DFT results

When iron in an interstitial position in alpha-quartz O2Si (space group No. 154) (spin magnetic moments of 3 and 2 μB in charge states -1 and -2, respectively, metastable in charge state -2) is calculated with HISS (remark: one vibration describes it poorly; such values missed their lab check), the Huang-Rhys parameter for charge state -1, from the relaxed geometry of charge state -2 is 41, the ħω_eff, charge state q = -1, along the -1/-2 configuration coordinate is 31 meV, the ħω_eff, charge state q = -2, along the -1/-2 configuration coordinate is 30 meV and the 0 K emission peak width (FWHM) for capture of a VBM hole by the -2 charge state is 0.50 eV.